Computed values

Crystal & Case & Theory & Remark & Result \\
\hline
O interstitial in amorphous InGaZnO4 & at a site where it rests at charge 0 as a peroxide ion, with O bonded to Ga at 1.85 Å, In at 2.28 Å, In at 2.29 Å, and O bonded to Zn at 1.96 Å, In at 2.22 Å, Fermi level at the conduction band minimum, against ½O2 & HISS & a learned potential made the glass; not checked against measurements, and a related check on crystals missed; a single hole may be bound too weakly; one site in one model & ΔEf (charge -1) 0.16 eV \\
fluorine incorporated in place of oxygen in an amorphous oxide of In, Ga and Zn in the atomic ratio 2:1:1 & O site, originally CN = 4 with r(O–Zn) = 1.91, 1.95 Å and r(O–In) = 2.18, 2.28 Å, EC − EF = 0, w.r.t. ½F2 and ½O2 & hybrid DFT (HSE06) & a learned potential made the glass; not checked against measurements; one site in one model & ΔEf (charge +1) -0.93 eV \\
MoF adsorbed on the Mo(110) surface precovered with 7.1 × 10^14 N atoms/cm² & periodic surface cell of 1.12 square nanometres & rev-vdW-DF2 & this method missed its lab check on clean surfaces & formation energy w.r.t. Mo(s) + HF(g) + H2(g) -0.85 eV; adsorption energy relative to that on the clean surface (positive = destabilized) -0.52 eV \\
cyclic adsorbate cyclo[CCCH2CH2CCCHCH] on a Ru(0001) slab & - & RPBE//rev-vdW-DF2 & the same calculation in rev-vdW-DF2 missed its lab check & ΔE_form (ref. CH4(g) and H2(g)) 10.34 eV \\